Cd5Te4S [R3m], (11-20) surface | band alignment in G0W0 (on r2SCAN's bands) | ionisation energy by G0W0 6.24 eV | electron affinity by G0W0 at the most stable face 4.88 eV
monoclinic Ca3AlN3 [P21/c, no. 14] | r²SCAN | shear modulus 53 GPa | Young's modulus 136 GPa
W2Ni3Si [P63/mmc], (11-20) surface | r²SCAN (remark: on (11−20), next to Ni and W) | energy of H2S's fragments side by side in r2SCAN -2.91 eV
Sr5La5CuNi4O20 [P1], interstitial H | r²SCAN | binding energy of one added H atom 0.46 eV | volume that one added H atom takes up 7.8 Å³ | change of the cell's net moment with one H atom added 1 μB
tetragonal MnNi6Ge [P4/mmm, no. 123] | r²SCAN | calculated band gap 0.00 eV
tetragonal Al2CTe [I-42d, no. 122] | r²SCAN | formation energy -0.26 eV per atom
cubic Ba6In7O16 [I-43d, no. 220], (100) surface plane | r²SCAN (remark: on the BaO2 side of (100), nearest to O) | barrier to splitting adsorbed CH4 in r2SCAN 0.90 eV | barrier to splitting gaseous CH4 in r2SCAN 0.665 eV | transition-state energy for splitting CH4 in r2SCAN 0.66 eV
monoclinic Sr2PdIn3 [Cm, no. 8], neutral palladium vacancy (V_{Pd}) | r²SCAN | change of the net moment by a vacancy 0.00 μB